First-principles data

## Cd2HgO3 in R-3m, Tl substituting for Cd, 1 in 8
r2SCAN+SOC results
theoretical gap between filled and empty levels: 0.000 eV